DFT results

An O atom (bonded to 2 Ga and 1 Zn; 3.29 Å from the defect) at interstitial H (charge -1; as a hydroxyl; nearest metals Zn at 2.3 Å, Zn at 2.4 Å, Ga at 3.0 Å, In at 3.0 Å and Zn at 3.0 Å) in amorphous InGaZnO4 of low density (5.53 g/cm³) was studied in r²SCAN (remark: such values missed their lab check; a learned potential made the glass; metals trap two of the electrons, and in HSE06 such forms are almost never as stable as charge +1; includes a lasting rearrangement of the glass), where its quadrupole coupling C_Q of ¹⁷O equals 5.66 MHz and its field-gradient asymmetry η equals 0.26.